Within HSE06 ΔSCF on r2SCAN+rVV10 geometries, a surface Ga atom (bonded to 3 O, and to C of the adsorbate; 0.1 Å above the adsorbate-free surface's top heavy atom) beside reacted GaEt3 (split into C4H10Ga (on O) and C2H5 (on Ga)) on clean (010) surface of β-Ga2O3 (surface coverage 0.73 nm⁻²) (remark: its lab check passed, but had no case like this; the surface is metastable, as it has a lower form; its calibration, in a metal, may not carry over; other products may be lower) is found to have a Ga 2p3/2 core ionization energy (relative to the vacuum level of the surface with no adsorbate, calibrated using one experimental peak) of 1122.69 eV.
Mn_n (n = 4) on O-precovered Ru(0001) (¼ ML O in hcp hollows, 2×2 periodicity) (lowest-energy structure found, unreacted with the surface) was studied in RPBE (remark: the same calculation in r2SCAN+rVV10 missed its lab check; a larger cell may hold a lower, longer shape; rests on an intact structure that is metastable against reacting with the surface), where its per-atom dissociation energy of the supported cluster into isolated adatoms equals 0.31 eV, its reaction energy for cluster(N) → cluster(N−1) + isolated adatom, all adsorbed equals 0.42 eV, its cohesive energy per atom of the adsorbed cluster, including its bonding to the surface, vs. free atoms (positive = bound) equals 2.84 eV and its dissociation energy into adsorbed 2-atom and 2-atom clusters equals 0.47 eV.